[r2SCAN+D3(BJ)+SOC] Pd2Te3 (space group R-3) (remark: doubtful: it includes the strain energy of another functional's geometry): formation enthalpy = -0.33 eV/atom
[MACE-MPA-0 (machine-learned potential)] Mg3Al2Cd16Te21 (space group Cm), far pair (remark: doubtful: the cell, or its vacuum, may be too small for this result): defect pairing energy (negative when pairing is favourable) = 0.093 eV
[DFT-PBEsol] Pb3Sn2S2Te3 (space group Cm), (010) facet, 4.4 Å film: average nearest-neighbor distance = 2.771 Å, slab thickness d between the centres of the outermost atoms = 2.261 Å, smallest interatomic separation = 2.602 Å
[DFT-r2SCAN] Cu4Al3 (space group R3m), (11-20) facet, 5.4 Å film: workfunction = 4.31 eV
[DFT-r2SCAN] Mg8Bi (space group I4/mmm), (101) facet, 12.1 Å film: average nearest-neighbor distance = 3.106 Å, slab thickness d between the centres of the outermost atoms = 10.54 Å, smallest interatomic separation = 3.050 Å
[DFT (LDA)] Ti3Ir2NiGa2Si (space group Amm2): mean atomic volume = 13.8 Å³/atom
[DFT-r2SCAN] VFe2S4 (space group Cm) (remark: doubtful: a missing or small moment may come from starting with too little spin, or none): calculated density = 4.974 g/cm³, average nearest-neighbor distance = 2.244 Å, unit cell dimension a = 11.74 Å, length of lattice vector b = 3.240 Å, unit cell dimension c = 5.645 Å, angle β between the conventional lattice vectors a and c = 115.3 degrees
[PBEsol+DMFT] Ta2MoVS8 (space group Pmm2), neutral H interstitial (H(i)), 24-atom cell: largest paramagnetic-state d-shell local moment at long times = 0.554 μB, largest instantaneous d-shell magnetic moment = 1.857 μB
[rev-vdW-DF2] Rb2AgBr3Cl (space group Amm2): density of electronic states g(E) within roughly 0.4 eV on either side of the Fermi level = 0.337 states/eV per atom
[DFT-r2SCAN] Zr2TaMoC4 (space group P1), neutral Mo antisite on the Zr site (Mo(Zr)) (site 1 of 2), 32-atom cell: density of electronic states g(E) within roughly 0.4 eV on either side of the Fermi level = 0.315 states/eV per atom
[rev-vdW-DF2] InGaSSe2 (space group R3m), two-dimensional crystal, 1 layer: formation enthalpy = -0.54 eV/atom
[DFT-PBEsol] AgZn2BO4 (space group I-42m), (100) surface, 9.5 Å film: calculated direct band gap = 0.695 eV
[DFT-PBEsol] Mg3Zn8Ga (space group Cm): unit cell dimension a = 8.897 Å, length of lattice vector b = 5.137 Å, unit cell dimension c = 8.875 Å
[DFT-PBEsol] Mg5VO6 (space group C2/m), neutral F interstitial (F(i)), 36-atom cell: total magnetization of the cell = 8 μB, highest spin magnetic moment among all atomic sites = 2.256 μB
[r2SCAN+D3(BJ)] InGa3TeSe2S (space group Pm): incompressibility = 29 GPa
[r2SCAN+SOC] Mg4LaY (space group F-43m), Ca substituting for Y, 1 in 8: density of electronic states g(E) within roughly 0.4 eV on either side of the Fermi level = 0.899 states/eV per atom
[r2SCAN+D3(BJ)] TaIr3Si2 (space group P4/mmm): calculated band-gap energy = 0.00 eV
[DFT-r2SCAN] SrRh2Zn2 (space group I4/mmm): unit cell dimension a = 4.290 Å, unit cell dimension c = 10.28 Å, calculated density = 7.449 g/cm³, average nearest-neighbor distance = 2.659 Å, smallest interatomic separation = 2.487 Å
[DFT-HSE06] TiVRuSn (space group F-43m), (110) facet, 8.9 Å film: magnetic moment = 0.75 μB per atom
[HSE03] Ta4WRu3 (space group I4/mmm), neutral Ru vacancy (14-fold site), 32-atom cell: density of electronic states g(E) within roughly 0.4 eV on either side of the Fermi level = 0.532 states/eV per atom
[DFT-PBEsol] Li3SmBi2 (space group P-3m1), (10-10) surface, 4.1 Å film: spin polarization near the Fermi level = 72.70 %, highest spin magnetic moment among all atomic sites = 5.673 μB
[revTPSS] Nb2WRh3Al6 (space group Cmmm) (remark: doubtful: it includes the strain energy of another functional's geometry): formation enthalpy = -0.60 eV/atom
[DFT-r2SCAN] Cd2Zn4S3Te3 (space group P3m1), neutral S vacancy (next to 4 Zn), 48-atom cell: mean outward displacement of first-shell atoms from the defect site = 0.009 Å, maximum host-atom displacement = 0.729 Å
[WC] Pd2AuZn (space group Fm-3m), (110) facet, 6.6 Å film (remark: doubtful: it includes the strain energy of another functional's geometry): specific surface energy = 1.56 J/m²